| Formula | Case | Theory | Remark | ⁶⁷Zn quadrupolar coupling constant C_Q [MHz] |
|---|---|---|---|---|
| melt-quenched amorphous InGaZnO4 (quench rate 270 K/ps) | Zn atom (bonded to 4 O; 3.81 Å from the defect) at interstitial H (charge -1; as H on metal; nearest metals Ga at 1.6 Å, Ga at 2.0 Å, In at 2.6 Å, Zn at 3.5 Å and Zn at 3.5 Å) | HSE06 on r2SCAN geometries | such values missed their lab check; a learned potential made the glass; usually not the lowest form at this charge | -24.2 |